| formula | symmetry | case | functional | result |
|---|---|---|---|---|
| CaMg2Sb2 | P-3m1 | (0001)-plane biaxial strain: +1.5% | PET-OMAD-S+D3(BJ) (machine-learned potential) | strain energy 3.659 meV atom⁻¹; mean in-plane stress σ∥ (positive = tensile) 1.441 GPa |
| ordered Ga0.75Al0.25N | P3m1 | +2% [0001] uniaxial strain, lateral dimensions fixed | DFT-PBE | strain energy 4.952 meV atom⁻¹; applied uniaxial stress (σ > 0 for tension) 7.007 GPa |